Computed values

C3GeSi6 (space group R3m) / PET-OMat-S (machine-learned potential) / compression modulus 119 GPa
WTaTiC3 (space group P-6) / HISS / compression modulus 321 GPa
ordered CdTe0.5Se0.5 (space group P-4m2) / PBEsol / compression modulus 46 GPa
BaSr3Mg2As4 (space group Cm) / MACE-MPA-0 (machine-learned potential) / compression modulus 38 GPa
In2PbF4 (space group I4/mmm) / r2SCAN+rVV10 / compression modulus 34 GPa
CsRbLi2Zn2S4 (space group C2) / PBEsol / compression modulus 36 GPa
Cd3HgBi4As4 (space group P3m1) / PBEsol / compression modulus 45 GPa
Cd3HgTe4 (space group P-4m2) / PET-OMAD-S (machine-learned potential) / compression modulus 40 GPa
Ti6ZnSn (space group Pm-3) / PET-OMAD-S (machine-learned potential) / compression modulus 110 GPa
ZnHgSn2P3Sb (space group P1) / PET-OMAD-S (machine-learned potential) / compression modulus 60 GPa
Cd4Zn2S3Se3 (space group P3m1) / r²SCAN / compression modulus 59 GPa
TiVBr6 (space group P-31m) / PET-OMat-S+D3(BJ) (machine-learned potential) / compression modulus 15 GPa
MgTaIr2 (space group P4/mmm) / PET-OMAD-S (machine-learned potential) / compression modulus 172 GPa
CsRbK2ZnSb2 (space group R3m) / PBEsol / compression modulus 12 GPa
NbTi2AlB (space group P4/mmm) / HSEsol / compression modulus 164 GPa
LiCuSe (space group F-43m) / PET-OMat-S (machine-learned potential) / compression modulus 67 GPa